DFT results

Task: estimate the r2SCAN+U result for Na2WF6 (No. 136).
Answer: net spin moment 0.22 μB/atom

Task: estimate the r2SCAN+U result for Li2RaMnV2O8 (No. 147).
Answer: average Li Bader charge 0.90 e, average Ra Bader charge 1.65 e, average Mn Bader charge 1.63 e, average V Bader charge 2.24 e and average O Bader charge -1.20 e

Task: estimate the r2SCAN+rVV10 result for C8H8CuN4NaO2Se4 (No. 14).
Answer: electron effective mass 14.00 m_0

Task: estimate the r²SCAN result for VMnCAs (P-3m1).
Answer: density of electronic states at εF 0.35 per eV per atom

Task: estimate the r²SCAN result for ScPt2Al (No. 47).
Answer: small-sphere absorption in water over the 400–700 nm range 21 μm²/μm³ and small-sphere absorption in water over the 700–1350 nm range 5.5 μm²/μm³

Q: What does r²SCAN give for Ni3SiB (C2/m)?
A: The partial DOS of Ni 3d states at EF per eV and Ni atom is 0.30, the partial DOS of Si 3p states at EF per eV and Si atom is 0.15 and the partial DOS of B 2p states at EF per eV and B atom is 0.17.

Q: What does r2SCAN+rVV10 give for AuSn2Te (No. 166)?
A: The D(EF) with spin-orbit interaction is 0.42 per eV per atom.

Task: estimate the r²SCAN result for Ca3PtZn3 (No. 12).
Answer: hyperbolic bandwidth 0.00 eV and mean imaginary dielectric constant ε₂ due to interband transitions at wavelengths of 800 to 2500 nm 35

Q: What does r²SCAN give for FrRb3Au4 (No. 166)?
A: The in-plane (ab) electron effective mass is 0.26 m_0 and the electron m* (∥ c) is 0.25 m_0.

Q: What does r2SCAN shifted to the HSE06 gap give for CuFeIO6 (No. 7)?
A: The index of refraction at 589 nm approximately perpendicular to the bc-plane is 2.49, the refractive index along the b axis at 589 nm is 2.51 and the refractive index at 589 nm at 9° to the c axis is 2.52.

Q: What does r²SCAN give for PdSi2 (No. 225) (remark: elastically unstable)?
A: The density is 5.63 g/cc.

Q: What does r²SCAN give for Ti3CoZn2 (No. 123)?
A: The volume is 14.8 Å³/atom.